When Y7Pd2Pt2 (space group Imm2) is calculated with r2SCAN, the density of states at the Fermi energy including spin-orbit interaction is 0.94 per eV per atom. We ran r2SCAN on CrCoRh4Ga2 (space group P4/mmm) and found that its resistivity × MFP, worst axis is 28.7 ×10⁻¹⁶ Ω m² and its spin polarization P of the electric current is 30 %. When La8NiIn3 (space group P63mc) is calculated with r2SCAN, the resistivity × MFP, worst axis is 62.1 ×10⁻¹⁶ Ω m². We ran r2SCAN on Pd5Mg2 (space group C2/c, #15) and found that its ε2^inter(3 eV) is 10 and its ε2^inter(5 eV) is 5.2. When SrSn2Bi (space group P4/mmm) is calculated with r2SCAN+rVV10, the bandgap calculated with spin–orbit coupling (SOC) is 0.00 eV. When HfTiNi2Cu2Ga2 (space group P-4m2) is calculated with r2SCAN, the average QTAIM atomic volume of Hf is 13.0 Å3, the average QTAIM atomic volume of Ti is 9.8 Å3, the average QTAIM atomic volume of Ni is 14.5 Å3, the average QTAIM atomic volume of Cu is 13.5 Å3 and the average QTAIM atomic volume of Ga is 14.3 Å3. We ran r2SCAN on In3AgCu2Y2Ca (space group Amm2, #38) and found that its density of states at the Fermi level is 0.54 per eV per atom. When Ag5BaSe4 (space group Immm, #71) is calculated with r2SCAN+rVV10, the wavelength of the dip in reflectivity is 720 nm and the R at the reflectance dip is 18 %. We ran r2SCAN on RuMgBiO6 (space group P-31c, #163) and found that its Curie-Weiss temperature θCW is -576 K. We ran r2SCAN+rVV10 on Bi3InMgLa (space group P21/m, #11) and found that its La 5d PDOS at EF (states/eV/La atom) is 0.32, its La 4f PDOS at EF (states/eV/La atom) is 0.10, its In 5s PDOS at EF (states/eV/In atom) is 0.18, its In 5p PDOS at EF (states/eV/In atom) is 0.11, its Bi 6s PDOS at EF (states/eV/Bi atom) is 0.018 and its Bi 6p PDOS at EF (states/eV/Bi atom) is 0.22. We ran r2SCAN+rVV10 on U2YRb3Se6 (space group C2/m, #12) and found that its hole eff. mass (b direction) is 15 m0 and its mh at 8° to [100] is 25 m0. When AuCu3-type In3Y (space group Pm-3m, #221) is calculated with r2SCAN, the Re εr at 633 nm wavelength is -17 and the imaginary part of the dielectric constant at a wavelength of 633 nm is 32. When DyCa3As3 (space group Cc, #9) is calculated with r2SCAN+rVV10 (remark: 4f levels left out), the energy above hull (E_hull) is 0.0 meV atom⁻¹ and the theoretical density is 4.90 g/cm3. When Sr2BaTe3 (space group Immm, #71) is calculated with r2SCAN+rVV10, the absolute value of eQV_zz/h at the strontium nucleus is 6.59 MHz and the highest NQR transition frequency for Sr is 1.08 MHz. When LaSiF7 (space group P21/m) is calculated with r2SCAN + SOC, the r2SCAN Eg w/ SOC is 6.74 eV. We ran r2SCAN on YCo2GeN (space group Cmcm) and found that its absolute value of eQV_zz/h at the nitrogen nucleus is 0.232 MHz and its highest NQR transition frequency for N is 0.224 MHz. When PaTl2KF8 (space group I-4m2, #119) is calculated with r2SCAN, the electron DOS effective mass is 45 m0, the conduction-band effective DOS at 300 K is 7.5e+21 cm⁻³, the energy difference between the first and second conduction bands is 0.00 eV, the effective mass of holes is 4.7 m0, the mh* (DOS) is 7.4 m0 and the 300 K effective density of valence-band states NV is 5e+20 cm⁻³. When Sn5Ce2 (space group Cmmm, #65) is calculated with r2SCAN, the size of the spin moment per cerium atom with spin-orbit interaction included is 0.94 μB. We ran r2SCAN on YPt4Au8 (space group I4/mmm) and found that its spectral reflectance R(λ) at 450 nm is 54 %, its spectral reflectance R(λ) at 550 nm is 55 %, its spectral reflectance R(λ) at 633 nm is 57 % and its spectral reflectance R(λ) at 650 nm is 58 %. When In2Au6Mn (space group P42/mnm, #136) is calculated with r2SCAN, the nearest-neighbour bond length d(Mn–Au) is 2.80 angstrom and the nearest-neighbour bond length d(Au–In) is 2.86 angstrom. When CdCu2SrF8 (space group I-4, #82) is calculated with HSE06, the calculated energy gap is 4.95 eV. We ran r2SCAN+U on FePbAgF6 (space group P42nm, #102) and found that its V/N is 16.1 Å³/atom. We ran r2SCAN+U on Na3Mg2MoO6 (space group C2/m) and found that its enthalpy of formation is -2.35 eV per atom. We ran r2SCAN on In4Ru2YCa (space group Amm2, #38) and found that its principal component of the electric field gradient at the calcium site is -3.32 ×10²¹ V/m², its ηQ(Ca) is 0.84, its absolute value of eQV_zz/h at the calcium nucleus is 3.28 MHz, its highest NQR transition frequency for Ca is 0.650 MHz, its principal component of the electric field gradient at the yttrium site is 8.07 ×10²¹ V/m² and its ηQ(Y) is 0.86. We ran r2SCAN on Rh2NiMn (space group P4/mmm, #123) and found that its ε2^inter(0.5 eV) is 176, its ε2^inter(0.75 eV) is 101, its ε2^inter(1 eV) is 66, its ε2^inter(1.25 eV) is 47, its ε2^inter(1.5 eV) is 38 and its ε2^inter(2 eV) is 25. We ran r2SCAN on Cu3PdY4 (space group Pmm2, #25) and found that its C11 is 92.4 GPa, its C12 is 58.6 GPa, its C13 is 63.4 GPa, its C22 is 109 GPa, its C23 is 65.3 GPa and its C33 is 99.6 GPa. We ran r2SCAN on TlSc (space group P4/mmm, #123) and found that its avg. Bader charge (Sc) is 1.31 e and its avg. Bader charge (Tl) is -1.31 e. We ran r2SCAN on CoZrC (space group P-62m, #189) and found that its calculated energy gap is 0.00 eV. When YNiCu3 (space group Cmcm) is calculated with r2SCAN, the ε2^inter(3 eV) is 10 and the ε2^inter(5 eV) is 7.0. We ran r2SCAN on Au13Si2 (space group P-1, #2) and found that its density of states at the Fermi energy including spin-orbit interaction is 0.34 per eV per atom. When SrP6N12H4 (space group Fmm2, #42) is calculated with r2SCAN, the calculated energy gap is 5.10 eV. When half-Heusler BiNiLu (space group F-43m, #216) is calculated with r2SCAN, the bulk elastic modulus is 93 GPa.